[HSE06] monoclinic HfO2 (P21/c), In on Hf's site next to Ti on Hf's site, charge 0, spin 1/2, about C1 symmetry, nucleus: Hf with 7 O at 2.03 to 2.24 Å, 3.94 Å from the atom with the most spin (remark: hardly checked against measurements for such a metal; a lower, rearranged state exists; the isotropic part lacks core polarization): smallest-magnitude principal value of the ¹⁷⁷Hf hyperfine tensor = -1.88 MHz, ¹⁷⁷Hf A-tensor eigenvalue of intermediate magnitude = -1.92 MHz, ¹⁷⁷Hf HFC principal value A_ii (greatest in magnitude) = -2.04 MHz
[harmonic transition-state theory on optB88-vdW//rev-vdW-DF2] reaction SiH3CH3* → CH3* + SiH3* on Ni-terminated δ-Ni2Si(100) (axes b < a < c) precovered with 2.9 PF3 per nm², supercell area of 1.05 nm² (remark: the same calculation in rev-vdW-DF2 missed its lab check on clean surfaces' barriers; the layer rearranges into a higher form than its reference, and a lower one may exist; the barrier may be too high, as the path starts above the reactants' lowest state): lg(k_rev/s⁻¹) at 300 °C, site-normalised, unit coverages = 2.8
[rev-vdW-DF2] bilayer of GaSe-type Ga2SSe (S-Ga-Ga-Se from the bottom) on GaS in AbbA AbbA stacking, site order bottom to top, uppercase = anion, coherently strained layers (remark: not checked against measurements; sensitive to the choice of valence shells): energy difference ΔE from the AbbA BccB stacking order = 65.97 meV per unit cell, van der Waals gap (distance between facing atomic planes) = 3.743 Å
[HSE06 ΔSCF] coherently strained Al0.25Ga0.75N on GaN(0001), Ga atom (bonded to 3 N at 1.96 to 2.06 Å and 1 Ga at 2.76 Å; 2.3 Å from the defect's centre; 0.9 Å into the GaN from the interface at the Ga face (0001) of GaN) at an N vacancy with added F (charge 0; 2.2 Å into the GaN from the interface at the Ga face (0001) of GaN) in a stack (remark: atoms' shifts narrowly missed their lab check; one small model of the interface; the alloy is an ordered stand-in): XPS binding-energy shift of Ga 2p from the same atom's defect-free value = -0.32 eV
[LAK on r2SCAN geometries] amorphous ternary oxide containing indium and zinc in a mole ratio of 1 to 1, O atom (bonded to 1 In and 2 Zn; 2.87 Å from the defect) at interstitial H (charge +1; as a hydroxyl; nearest metals In at 2.4 Å, Zn at 2.4 Å, In at 2.7 Å, Zn at 2.7 Å and In at 2.7 Å) (remark: such values missed their lab check; a learned potential made the glass; the sign means little, as η is near 1): C_Q(¹⁷O) = -3.60 MHz
[rev-vdW-DF2] adsorbed CH3CH2CCH on Co/Si-terminated CoSi2(110): shortest C-Si distance (adsorbate C, surface Si) = 1.88 Å, shortest C-Co distance (adsorbate C, surface Co) = 2.07 Å, longest C-C bond length in the adsorbate = 1.53 Å
[r2SCAN on HSE06 geometries] 3C-silicon carbide, Cr-for-Si substitution (Cr_Si), 3C polytype, charge +1, spin 1/2, about D2d symmetry, nucleus: C with 4 Si at 1.88 to 1.90 Å, 4.74 Å from the atom with the most spin, mean of 4 alike: Voronoi spin population of the atom = -0.007 electrons
[harmonic transition-state theory on r2SCAN+rVV10//rev-vdW-DF2] reaction Rh(CH2CHCH2)(CO)2* → Rh(CH2CCH2)(CO)2* + H* on Si-terminated MnP-type RhSi(011) (axes b < a < c) precovered with 3.8 CH2CHCH2 per nm², supercell area of 1.58 nm² (remark: the same calculation in rev-vdW-DF2 missed its lab check on clean surfaces' barriers; the layer has a lower arrangement that the search missed; the surface itself rearranges; the barrier may be too low, as DFT didn't follow the whole path; any barrier to entering the layer is left out; may be too fast, as any rise to the separated fragments isn't counted): log10 of the reactive uptake coefficient at 300 °C, excluding site blocking by the layer = -2.5
[r2SCAN+rVV10 with PBEsol's Born charges and ε∞] rock-salt MgO with 1 Al on Mg sites and 1 N on O sites in a 16-formula-unit supercell, lowest-energy ordering found, zero-stress cell, space group I4mm, pseudocubic lattice parameters a ≤ b ≤ c, single domain at 0 K under fixed strain (remark: this method missed its lab check; r2SCAN+rVV10 misses the rise in permittivity seen in real (Be,Mg)O films): mean static dielectric constant ε_0 = 10.7, a-axis static dielectric constant = 10.5, total (electronic + ionic) dielectric constant along b = 10.8, static dielectric tensor component ε_cc = 10.8
[rev-vdW-DF2] W-site Nb next to a Se-site C in an unsupported 2H-WSe2 monolayer: favored charge state with the Fermi energy at the gap centre = -1 e
[r2SCAN] amorphous ternary oxide containing indium and gallium in a mole ratio of 2 to 1, O atom (bonded to 1 In and 2 Ga; 2.94 Å from the defect) at interstitial H (charge -1; as H on metal; nearest metals In at 1.8 Å, In at 2.3 Å, Ga at 2.5 Å, In at 3.2 Å and Ga at 3.5 Å) (remark: not checked against measurements; a learned potential made the glass; usually not the lowest form at this charge; without the cell's charged background, about 0.2 eV higher per unit of positive charge; with the core hole its sign may differ): initial-state chemical shift of the O 1s binding energy from its mean in the defect-free film = -0.25 eV, initial-state ΔBE(O 1s) vs. the same atom without the defect = 0.01 eV
[r2SCAN] amorphous In-Zn oxide (In:Zn = 1:2), In atom (bonded to 5 O; to 6 O without the defect; 3.26 Å from the defect) at interstitial H (charge +1; as a hydroxyl; nearest metals Zn at 2.3 Å, In at 2.7 Å, Zn at 2.8 Å, In at 2.9 Å and Zn at 3.0 Å) (remark: not checked against measurements; a learned potential made the glass; includes a lasting rearrangement of the glass; without the cell's charged background, about 0.2 eV higher per unit of positive charge; with the core hole its sign may differ): initial-state chemical shift of the In 1s binding energy from its mean in the defect-free film = 0.03 eV, initial-state ΔBE(In 1s) vs. the same atom without the defect = -0.01 eV
[r2SCAN] cubic STO (Pm-3m, cubic), Re-for-Ti substitution (Re_Ti): nearest-neighbour Re–O distance, charge state -3 = 2.00 Å, Δr(Re) from the lattice site, q = -3 = 0.00 Å
[transition-state theory on rev-vdW-DF2//r2SCAN+rVV10] Ge(111) with a monolayer of H (one on each outermost Ge atom), etch step (*Ge)GeH2F → *GeH + GeHF(g) (GeHF leaving), cell area 1.25 nm² (remark: r2SCAN+rVV10 missed its lab check on barriers; the products lie above the transition state): decadic logarithm of the rate coefficient in s⁻¹ for passage over the barrier at 25 °C = -10.7, decadic logarithm of the rate coefficient in s⁻¹ for passage over the barrier at 250 °C = -0.5, decadic logarithm of the rate coefficient in s⁻¹ for passage over the barrier at 600 °C = 4.9
[r2SCAN ΔSCF on r2SCAN+rVV10 geometries] TiN(111), with a full layer of O in the places of the next N, and H on one O in three, N atom (in C8H27HfN4; bonded to 2 C and Hf) of reacted Hf(NMe2)4 (turned into C8H27HfN4 (with H3 from the slab, on O)), coverage 0.62 per nm² (remark: its lab check passed, but had no case like this; an idealized termination; other products may be lower): initial-state part of BE(N 1s) − BE(substrate N 1s) = 0.69 eV
[r2SCAN] O vacancy decorated with 2 H atoms in the interfacial region of SiO2 on the polar faces of GaN, 0.7 Å into amorphous SiO2 from interface 1 (Ga face, (0001), of GaN) (remark: one site in one model; not checked against measurements): binding energy of 2 H relative to free atoms (positive = bound), in charge state +2 before and after = 6.13 eV, binding energy of 2 H relative to free atoms (positive = bound), in charge state +1 before and after = 5.71 eV, binding energy of 2 H relative to free atoms (positive = bound), in charge state 0 before and after = 6.04 eV, binding energy of 2 H atoms with respect to free atoms, positive for bound, Fermi level at the GaN valence-band edge = 6.13 eV, energy released on binding 2 free H atoms, E_F at mid-gap of GaN = 6.12 eV, dissociation energy into 2 free H atoms, Fermi level at the CBM of GaN = 6.04 eV
[ωB97M-V/SMD//B3LYP-D4] the aqueous cleavage of the Ge-O bond of GeH(SiH3)2-OH (a cluster model of SiGe) by HF with H3O⁺, 3 further explicit waters, etchant at 1 mol/L, its parts already together, associative path (remark: this method missed its lab check; no saddle was found, so a constrained structure stands in for it): relative free energy of TS2 at 25 °C (Ge-O cleavage, separated reactants taken as zero) = 11.1 kJ mol⁻¹
[HSE06] near-interface Zn_Si in an a-SiO2/a-InGaZnO4 stack, z = 5.7 Å into a-SiO2 (z = 0 at interface 2), bonding neighbors: 4 O (remark: one site in one model): total spin magnetic moment (q = -1) = 1 μ_B, d(Zn–O), shortest bond of the Zn atom, q = -1 = 1.823 Å, IAO partial charge on Zn (charge state -1) = 1.54 e, largest atomic Hirshfeld spin population, on O, charge state -1 = 0.49 μ_B
[r2SCAN] amorphous InGaZnO4 (cooled at 3 K/ps), O atom (bonded to 1 Ga and 3 Zn; to 2 Ga and 2 Zn without the defect; 2.49 Å from the defect) at an O vacancy with one H 3.4 Å away (charge -1; as H on metal; the missing O was bonded to 2 Ga and 2 Zn; the metals nearest to the vacant site are Zn at 1.3 Å, Zn at 1.6 Å, Ga at 2.3 Å, In at 2.8 Å and Ga at 3.2 Å) (remark: not checked against measurements; a learned potential made the glass; it may ionize in a larger cell; metals trap two of the electrons, and in HSE06 such forms are almost never as stable as charge +1; without the cell's charged background, about 0.2 eV higher per unit of positive charge; with the core hole its sign may differ): initial-state chemical shift of the O 1s binding energy from its mean in the defect-free film = -0.19 eV, initial-state ΔBE(O 1s) vs. the same atom without the defect = -0.34 eV
[B3LYP-D4/C-PCM] second transition state in the aqueous cleavage of the Ge-Ge bond of Ge(GeH3)(OH)F-GeH3 (a cluster model of germanium) by F⁻, 3 further explicit waters, etchant at 1 mol/L, associative path; at this point: Ge-O forms and Ge-Ge breaks: interatomic distance r(Ge-Ge) for the bond to the departing group = 4.381 Å, modulus of the imaginary frequency ω_i = 93 cm^-1, Ge···O distance for the bond being formed = 3.014 Å, angle θ between the incipient bond and the bond to the leaving group (LG) = 56 deg
[DD-r2SCAN] zinc-blende GaP (F-43m), Cl on P's site, net spin 1 μB at charge +1 and 0 μB at charge 0 (remark: one charge is never the lowest (negative U); one vibration describes it poorly; such values missed their lab check): effective vibrational energy ħΩ of the charge +1 state along the +1/0 configuration coordinate = 13 meV, Huang–Rhys S of the final charge state 0 after a vertical transition at the geometry of charge state +1 = 28, effective vibrational energy ħΩ of the charge 0 state along the +1/0 configuration coordinate = 19 meV
[HSE06 on r2SCAN geometries] amorphous ternary oxide containing gallium and zinc in a mole ratio of 1 to 5, Ga atom (with a share of the trapped electrons; neighbours O at 1.87, 1.90 and 1.94 Å; nearest metal Ga at 2.51 Å; 1.76 Å from the defect) at an O vacancy (charge 0; the missing O was bonded to 2 Ga and 1 Zn; nearest metals Ga at 1.6 Å, Ga at 1.8 Å, Zn at 2.5 Å, Zn at 3.0 Å and Zn at 3.4 Å) (remark: such values missed their lab check; a learned potential made the glass): quadrupole interaction constant C_Q of the ⁷¹Ga nucleus = -14.1 MHz, quadrupolar asymmetry parameter η_Q = 0.27
[HISS] O vacancy near the interface of the (001) face of monoclinic HfO2 on amorphous SiO2, 0.8 Å into the monoclinic HfO2 from interface 2, total charge 0, reaction: among the atoms of the O vacancy + H2, a step that forms Hf-H (remark: one path at one site in one model; a more direct path may be much lower; the start was held apart, and is no minimum; a doubtful saddle; no saddle lies above both ends; not checked against measurements): forward reaction barrier = 0.00 eV
[DD-r2SCAN] alpha-aluminum oxide, Ge–vacancy complex (Ge_Al–Va_Al), lowest-energy structure taken separately for each charge (remark: the spin is unsure; the supercell may bias an open shell's anisotropy; not checked against measurements): rate of change of formation energy with (001) in-plane biaxial tensile strain at charge 0 = -62 meV/%, minimum ∂E_form/∂ε over orientations, uniaxial tension along [100] with lateral relaxation, charge state 0 = -38 meV/%, strain derivative of the defect formation energy for uniaxial stress along [100] (tensile strain positive), charge state 0, maximum over defect orientations = -10 meV/%
[rev-vdW-DF2] gaseous Ta(C5H7N2)5 (C5H7N2 has SMILES Cc1cc(C)[n-]n1), from the crystal with space group P21/c, 4 formula units per primitive cell: permanent dipole moment = 4.19 D, average Ta-N bond distance = 2.124 Å
[LAK on r2SCAN geometries] P4̅m2 InAlP2 with Ge at 3.4×10²⁰ cm⁻³ on 1.56% of P sites, ordered alloy phase, periodic dopants in the neutral charge state, undoped r2SCAN lattice vectors, spin-orbit effects omitted (remark: not checked against measurements): calculated mean energy of the minority-spin Ge p level in the gap relative to the VBM = 0.66 eV, calculated bottom of the minority-spin Ge p level in the gap above the valence band edge = 0.59 eV, calculated top of the minority-spin Ge p level in the gap above the valence band edge = 0.80 eV, occupancy of the minority-spin in-gap Ge p level = 0.0 %, share on Ge of the minority-spin Ge p level in the gap = 28 %
[r2SCAN on r2SCAN+rVV10 geometries] pristine Al(111), adsorbed product of the step ZnEt* → Zn* + Et* (earlier: ZnEt2 dissociates at its bond to Et), adsorbed at an areal density of 0.91/nm² (remark: the product may have lower forms): electron work function (EWF) with adsorbate = 4.04 eV
[r2SCAN+rVV10//rev-vdW-DF2] the reaction cyclo[C(CH(CH2)(CH3))CHCHC(CH3)CHCH]* + O* → cyclo[C(C(CH2)(CH3))CHCHC(CH3)CHCH]* + OH* on Ru(10-15) (remark: not checked against measurements): reaction energy relative to isolated adsorbed species, without coadsorbate interactions = -0.31 eV
[RPBE on r2SCAN geometries] GaSb (gallium antimonide) (F-43m, cubic), Ga recoil, 7.57 eV transferred to an atom coordinated to 4 Sb, single event, 144 atoms per cell, 0 K, initial momentum along [-1 1 0.2], 43° off the direction to a bonded atom, Ga lying 4.3 Å downrange at a lateral offset of 0.6 Å (remark: not checked against measurements): total formation energy of the relaxed residual defects = 3.13 eV
[r2SCAN] In-Ga-Zn oxide (amorphous, 1:4:1 metal atomic ratio), Zn atom (bonded to 5 O; 2.54 Å from the defect) at an O vacancy (charge 0; the missing O was bonded to 3 Ga and 1 Zn; nearest metals Ga at 1.4 Å, Ga at 1.8 Å, Ga at 2.4 Å, Zn at 2.5 Å and Ga at 3.7 Å) (remark: not checked against measurements; a learned potential made the glass; with the core hole its sign may differ): initial-state chemical shift of the Zn 1s binding energy from its mean in the defect-free film = 0.46 eV, initial-state ΔBE(Zn 1s) vs. the same atom without the defect = 0.15 eV
[HSE06 on r2SCAN geometries] In-Ga-Zn oxide (amorphous, 1:3:2 metal atomic ratio), Ga atom (bonded to 4 O at 1.83 to 2.02 Å), quenched, defect-free, sample ID 8 (remark: such values missed their lab check; a learned potential made the glass): quadrupole interaction constant C_Q of the ⁷¹Ga nucleus = -23.2 MHz
[RPBE] InPd2 (Pnma, orthorhombic): lattice parameter a = 5.7823 Å, lattice parameter b = 4.3023 Å, cell length c = 8.4587 Å